Calculated properties

r2SCAN+rVV10 gives the reaction Si-O + H2O → Si-OH + H-O of one molecule with one Si-O bond in amorphous Si28B6P4O75 (BPSG, 3 B : 2 P : 14 Si) (at one 1.65 Å bond picked for a low product, with the attacked Si bonded to 4 O, and the leaving O to 1 P and 1 Si at an angle of 137° to the bond) (remark: the glass is a bond-switching model) a change in zero-point energy on forming the prereaction complex from the gas-phase molecule and the empty glass of 0.12 eV and a ZPE(products) − ZPE(free reactant molecule) − ZPE(empty glass) of 0.10 eV.

r2SCAN+rVV10 predicts that the reaction Si-H + H2 → Si-H + H2 of one molecule with one Si-H bond in hydrogenated amorphous silicon, with 10% H (modelled as H12Si108) (at one 1.49 Å bond picked as typical, with the attacked Si bonded to 1 H and 3 Si, and the leaving H to 1 Si) (remark: a learned potential made the glass; some cells of the glass have a lower form) has a change in zero-point energy on forming the prereaction complex from the gas-phase molecule and the empty glass of 0.10 eV.

r2SCAN+rVV10 predicts that the reaction Sc-O + H2O → Sc-OH + H-O of one molecule with one Sc-O bond in glassy Sc2O3 (at one 2.11 Å bond picked for a low transition state and for a low product, with the attacked Sc bonded to 6 O, and the leaving O to 4 Sc at angles of 101°, 104° and 113° to the bond) (remark: a learned potential made the glass) has a change in zero-point energy on forming the prereaction complex from the gas-phase molecule and the empty glass of 0.07 eV.

r2SCAN+rVV10 predicts that the reaction Si-O + HF → Si-F + H-O of one molecule with one Si-O bond in a-SiO2 with OH:Si = 1:6 (Si36O75H6 cell) (at one 1.62 Å bond picked as typical, with the attacked Si bonded to 4 O, and the leaving O to 2 Si at an angle of 131° to the bond) (remark: the glass is a bond-switching model) has a change in zero-point energy on forming the prereaction complex from the gas-phase molecule and the empty glass of 0.09 eV.

r2SCAN+rVV10 predicts that the reaction Si-CH3 + HF → Si-F + CH4 of one molecule with one Si-CH3 bond in Si30C10O55H30 model of organosilicate glass (SiCOH) with a methyl-to-silicon ratio of 1:3 (at one 1.83 Å bond picked for a low transition state, with the attacked Si bonded to 3 O and 1 C, and the leaving C to 3 H and 1 Si at angles of 109°, 111° and 113° to the bond) (remark: the glass is a bond-switching model) has a change in zero-point energy on forming the prereaction complex from the gas-phase molecule and the empty glass of 0.08 eV, a ZPE correction to the TS energy (relative to the gas-phase molecule and the empty glass) of -0.03 eV and a ZPE-corrected minus uncorrected reaction energy (relative to the free gas and the empty glass, by-product released to the gas phase) of 0.04 eV.

r2SCAN+rVV10 gives the reaction Si-O + CH3OH → Si-OCH3 + H-O of one molecule with one Si-O bond in low-k organosilicate glass (SiCOH) with a 2:3 CH3:Si ratio (Si27C18O45H54 supercell) (at one 1.63 Å bond picked for a low transition state, with the attacked Si bonded to 4 O, and the leaving O to 2 Si at an angle of 134° to the bond) (remark: the glass is a bond-switching model) a change in zero-point energy on forming the prereaction complex from the gas-phase molecule and the empty glass of 0.04 eV, a ZPE correction to the TS energy (relative to the gas-phase molecule and the empty glass) of -0.06 eV and a ZPE(products) − ZPE(free reactant molecule) − ZPE(empty glass) of 0.05 eV.

r2SCAN+rVV10 predicts that the reaction Si-O + H2 → Si-H + H-O of one molecule with one Si-O bond in SiOCN glass (H atomic fraction 11%, model stoichiometry Si40O40N18C10H14) (at one 1.62 Å bond picked as typical, with the attacked Si bonded to 3 O and 1 N, and the leaving O to 2 Si at an angle of 120° to the bond) (remark: the glass is a bond-switching model) has a change in zero-point energy on forming the prereaction complex from the gas-phase molecule and the empty glass of 0.06 eV.

r2SCAN+rVV10 predicts that the reaction Si-O + HCl → Si-Cl + H-O of one molecule with one Si-O bond in amorphous silicon oxycarbide with 9% C and no H (modelled as Si42C10O64) (at one 1.7 Å bond picked for a low transition state, with the attacked Si bonded to 3 O and 1 C, and the leaving O to 2 Si at an angle of 125° to the bond) (remark: the glass is a bond-switching model) has a change in zero-point energy on forming the prereaction complex from the gas-phase molecule and the empty glass of 0.04 eV, a ZPE correction to the TS energy (relative to the gas-phase molecule and the empty glass) of 0.04 eV and a ZPE(products) − ZPE(free reactant molecule) − ZPE(empty glass) of 0.16 eV.

r2SCAN+rVV10 predicts that the reaction Si-O + H2O → Si-OH + H-O of one molecule with one Si-O bond in borosilicate glass with an atomic ratio B:Si = 4:15 (modeled as Si30B8O72) (at one 1.62 Å bond picked for a low transition state, with the attacked Si bonded to 4 O, and the leaving O to 2 Si at an angle of 149° to the bond) (remark: the glass is a bond-switching model) has a change in zero-point energy on forming the prereaction complex from the gas-phase molecule and the empty glass of 0.09 eV, a ZPE correction to the TS energy (relative to the gas-phase molecule and the empty glass) of -0.01 eV and a ZPE(products) − ZPE(free reactant molecule) − ZPE(empty glass) of 0.09 eV.

r2SCAN+rVV10 predicts that the reaction As-As + H2O → As-OH + H-As of one molecule with one As-As bond in amorphous As2Se3 (at one 2.52 Å bond picked for a low transition state, with the attacked As bonded to 2 Se and 1 As, and the leaving As to 2 Se and 1 As at angles of 86° and 96° to the bond) (remark: a learned potential made the glass; includes a lasting rearrangement of the glass) has a change in zero-point energy on forming the prereaction complex from the gas-phase molecule and the empty glass of 0.06 eV.

r2SCAN+rVV10 predicts that the reaction Si-N + H2 → Si-H + H-N of one molecule with one Si-N bond in hydrogenated amorphous silicon carbonitride (SiCN:H) with 39% H (modelled as Si36N22C28H54) (at one 1.73 Å bond picked as typical, with the attacked Si bonded to 2 N and 2 C, and the leaving N to 1 H and 2 Si at angles of 121° and 123° to the bond) (remark: the glass is a bond-switching model) has a change in zero-point energy on forming the prereaction complex from the gas-phase molecule and the empty glass of 0.07 eV, a ZPE correction to the TS energy (relative to the gas-phase molecule and the empty glass) of 0.13 eV and a ZPE(products) − ZPE(free reactant molecule) − ZPE(empty glass) of 0.26 eV.

r2SCAN+rVV10 predicts that the reaction Si-C + H2O → Si-OH + H-C of one molecule with one Si-C bond in organosilicate glass (SiCOH) with 25% of its bridges as Si-CH2-Si (Si32C16O48H32 model) (at one 1.86 Å bond picked for a low transition state, with the attacked Si bonded to 3 O and 1 C, and the leaving C to 2 H and 2 Si at angles of 110°, 110° and 112° to the bond) (remark: the glass is a bond-switching model) has a change in zero-point energy on forming the prereaction complex from the gas-phase molecule and the empty glass of 0.06 eV, a ZPE correction to the TS energy (relative to the gas-phase molecule and the empty glass) of -0.03 eV and a ZPE(products) − ZPE(free reactant molecule) − ZPE(empty glass) of 0.11 eV.

r2SCAN+rVV10 gives the reaction Si-N + H2O → Si-OH + H-N of one molecule with one Si-N bond in a-SiCN:H (21 at.% H, Si46N32C26H28) (at one 1.79 Å bond picked as typical, with the attacked Si bonded to 3 N and 1 C, and the leaving N to 3 Si at angles of 116° and 120° to the bond) (remark: the glass is a bond-switching model; this glass's gap and easiest reactions may be those of defects) a change in zero-point energy on forming the prereaction complex from the gas-phase molecule and the empty glass of 0.10 eV.

r2SCAN+rVV10 gives the reaction P-O + HCl → P-Cl + H-O of one molecule with one P-O bond in Si32P4O74 supercell representing PSG with Si/P = 8 (at one 1.57 Å bond picked as typical, with the attacked P bonded to 4 O, and the leaving O to 1 P and 1 Si at an angle of 122° to the bond) (remark: the glass is a bond-switching model) a change in zero-point energy on forming the prereaction complex from the gas-phase molecule and the empty glass of 0.05 eV and a ZPE correction to the TS energy (relative to the gas-phase molecule and the empty glass) of 0.10 eV.

r2SCAN+rVV10 gives the reaction La-O + H2O → La-OH + H-O of one molecule with one La-O bond in glassy La2Si2O7 (at one 2.43 Å bond picked as typical, with the attacked La bonded to 8 O, and the leaving O to 1 Si and 2 La at angles of 108° and 157° to the bond) (remark: a learned potential made the glass; other bonds change too) a change in zero-point energy on forming the prereaction complex from the gas-phase molecule and the empty glass of 0.11 eV and a ZPE(products) − ZPE(free reactant molecule) − ZPE(empty glass) of 0.09 eV.

r2SCAN+rVV10 predicts that the reaction Mg-O + H2O → Mg-OH + H-O of one molecule with one Mg-O bond in glassy MgAl2O4 (at one 2.05 Å bond picked as typical, with the attacked Mg bonded to 5 O, and the leaving O to 3 Al and 1 Mg at angles of 96°, 111° and 114° to the bond) (remark: a learned potential made the glass; other bonds change too) has a change in zero-point energy on forming the prereaction complex from the gas-phase molecule and the empty glass of 0.10 eV.

r2SCAN+rVV10 predicts that the reaction Si-C + H2O → Si-OH + H-C of one molecule with one Si-C bond in SiBCN glass (H atomic fraction 8%, model stoichiometry Si28B24N54C8H10) (at one 1.81 Å bond picked as typical, with the attacked Si bonded to 2 N and 2 C, and the leaving C to 2 B and 2 Si at angles of 81°, 104° and 132° to the bond) (remark: the glass is a bond-switching model; this glass's gap and easiest reactions may be those of defects) has a change in zero-point energy on forming the prereaction complex from the gas-phase molecule and the empty glass of 0.08 eV.

r2SCAN+rVV10 predicts that the reaction Ge-S + H2O → Ge-OH + H-S of one molecule with one Ge-S bond in amorphous GeS2 (at one 2.22 Å bond picked as typical, with the attacked Ge bonded to 4 S, and the leaving S to 2 Ge at an angle of 100° to the bond) (remark: a learned potential made the glass) has a change in zero-point energy on forming the prereaction complex from the gas-phase molecule and the empty glass of 0.08 eV and a ZPE(products) − ZPE(free reactant molecule) − ZPE(empty glass) of 0.02 eV.

r2SCAN+rVV10 gives the reaction Si-N + HF → Si-F + H-N of one molecule with one Si-N bond in glassy Si4O5N2 (at one 1.71 Å bond picked as typical, with the attacked Si bonded to 1 O and 3 N, and the leaving N to 3 Si at angles of 113° and 119° to the bond) (remark: a learned potential made the glass) a change in zero-point energy on forming the prereaction complex from the gas-phase molecule and the empty glass of 0.07 eV.

r2SCAN+rVV10 predicts that the reaction Zr-O + HCl → Zr-Cl + H-O of one molecule with one Zr-O bond in amorphous ZrO2 (at one 2 Å bond picked for a low transition state, with the attacked Zr bonded to 6 O, and the leaving O to 2 Zr at an angle of 146° to the bond) (remark: a learned potential made the glass; other bonds change too) has a change in zero-point energy on forming the prereaction complex from the gas-phase molecule and the empty glass of 0.09 eV.

r2SCAN+rVV10 gives the reaction Si-O + H2O → Si-OH + H-O of one molecule with one Si-O bond in amorphous Na2Si2O5 (at one 1.57 Å bond picked for a low transition state, with the attacked Si bonded to 4 O, and the leaving O to 1 Si and 3 Na at angles of 92°, 100° and 147° to the bond) (remark: a learned potential made the glass; other bonds change too) a change in zero-point energy on forming the prereaction complex from the gas-phase molecule and the empty glass of 0.12 eV.

r2SCAN+rVV10 gives the reaction Si-CH3 + HF → Si-F + CH4 of one molecule with one Si-CH3 bond in non-crystalline SiC hydrogenated to 42 at.% H (cell formula Si40C44H60) (at one 1.89 Å bond picked for a low product, with the attacked Si bonded to 4 C, and the leaving C to 3 H and 1 Si at angles of 104°, 109° and 122° to the bond) (remark: the glass is a bond-switching model) a change in zero-point energy on forming the prereaction complex from the gas-phase molecule and the empty glass of 0.05 eV, a ZPE correction to the TS energy (relative to the gas-phase molecule and the empty glass) of -0.02 eV and a ZPE-corrected minus uncorrected reaction energy (relative to the free gas and the empty glass, by-product released to the gas phase) of 0.03 eV.

r2SCAN+rVV10 predicts that the reaction Si-O + H2 → Si-H + H-O of one molecule with one Si-O bond in glassy Si2N2O (at one 1.64 Å bond picked for a low transition state, with the attacked Si bonded to 1 O and 3 N, and the leaving O to 2 Si at an angle of 115° to the bond) (remark: a learned potential made the glass) has a change in zero-point energy on forming the prereaction complex from the gas-phase molecule and the empty glass of 0.12 eV.

r2SCAN+rVV10 predicts that the reaction In-O + H2O → In-OH + H-O of one molecule with one In-O bond in glassy InGaZnO4 (at one 2.13 Å bond picked for a low transition state, with the attacked In bonded to 5 O, and the leaving O to 1 Ga and 2 In at angles of 94° and 120° to the bond) (remark: a learned potential made the glass; other bonds change too) has a change in zero-point energy on forming the prereaction complex from the gas-phase molecule and the empty glass of 0.11 eV.

r2SCAN+rVV10 gives the reaction Mg-O + H2O → Mg-OH + H-O of one molecule with one Mg-O bond in glassy CaMgSi2O6 (at one 2.1 Å bond picked for a low transition state, with the attacked Mg bonded to 4 O, and the leaving O to 1 Si, 1 Mg and 2 Ca at angles of 92°, 97° and 110° to the bond) (remark: a learned potential made the glass; other bonds change too; includes a lasting rearrangement of the glass) a change in zero-point energy on forming the prereaction complex from the gas-phase molecule and the empty glass of 0.08 eV.

r2SCAN+rVV10 predicts that the reaction Hf-O + H2O → Hf-OH + H-O of one molecule with one Hf-O bond in amorphous Hf2Si2O5N2 (at one 1.89 Å bond picked as typical, with the attacked Hf bonded to 3 O and 2 N, and the leaving O to 1 Si and 1 Hf at an angle of 157° to the bond) (remark: a learned potential made the glass) has a change in zero-point energy on forming the prereaction complex from the gas-phase molecule and the empty glass of 0.11 eV.

r2SCAN+rVV10 gives the reaction B-N + H2 → B-H + H-N of one molecule with one B-N bond in amorphous sp²-bonded BN (at one 1.44 Å bond picked as typical, with the attacked B bonded to 3 N, and the leaving N to 3 B at angles of 110° and 119° to the bond) (remark: the glass is a bond-switching model) a change in zero-point energy on forming the prereaction complex from the gas-phase molecule and the empty glass of 0.08 eV and a ZPE(products) − ZPE(free reactant molecule) − ZPE(empty glass) of 0.31 eV.

r2SCAN+rVV10 predicts that the reaction Si-O + H2O → Si-OH + H-O of one molecule with one Si-O bond in amorphous MgSiO3 (at one 1.71 Å bond picked for a low product, with the attacked Si bonded to 4 O, and the leaving O to 2 Si and 1 Mg at angles of 112° and 112° to the bond) (remark: a learned potential made the glass; other bonds change too; counted from a lower form of the glass) has a change in zero-point energy on forming the prereaction complex from the gas-phase molecule and the empty glass of 0.15 eV, a ZPE correction to the TS energy (relative to the gas-phase molecule and the empty glass) of 0.05 eV and a ZPE(products) − ZPE(free reactant molecule) − ZPE(empty glass) of 0.11 eV.

r2SCAN+rVV10 gives the reaction Al-O + CH3OH → Al-OCH3 + H-O of one molecule with one Al-O bond in amorphous Al2O3 (at one 2.08 Å bond picked for a low transition state, with the attacked Al bonded to 5 O, and the leaving O to 3 Al at angles of 88° and 125° to the bond) (remark: a learned potential made the glass; other bonds change too) a change in zero-point energy on forming the prereaction complex from the gas-phase molecule and the empty glass of 0.15 eV.

r2SCAN+rVV10 gives the reaction Si-O + HF → Si-F + H-O of one molecule with one Si-O bond in densified a-SiO2 (at one 1.62 Å bond picked as typical, with the attacked Si bonded to 4 O, and the leaving O to 2 Si at an angle of 139° to the bond) (remark: the glass is a bond-switching model) a change in zero-point energy on forming the prereaction complex from the gas-phase molecule and the empty glass of 0.08 eV.

r2SCAN+rVV10 predicts that the reaction Al-O + H2O → Al-OH + H-O of one molecule with one Al-O bond in glassy Al3O3N (at one 1.85 Å bond picked for a low transition state, with the attacked Al bonded to 4 O and 1 N, and the leaving O to 3 Al at angles of 132° and 139° to the bond) (remark: a learned potential made the glass; other bonds change too) has a change in zero-point energy on forming the prereaction complex from the gas-phase molecule and the empty glass of 0.15 eV and a ZPE(products) − ZPE(free reactant molecule) − ZPE(empty glass) of 0.16 eV.

r2SCAN+rVV10 gives the reaction Si-N + CH3OH → Si-OCH3 + H-N of one molecule with one Si-N bond in hydrogenated amorphous silicon nitride (SiN:H) with 20% H (modelled as Si44N62H26) (at one 1.76 Å bond picked as typical, with the attacked Si bonded to 4 N, and the leaving N to 3 Si at angles of 120° and 122° to the bond) (remark: the glass is a bond-switching model; other bonds change too; includes a lasting rearrangement of the glass) a change in zero-point energy on forming the prereaction complex from the gas-phase molecule and the empty glass of 0.13 eV.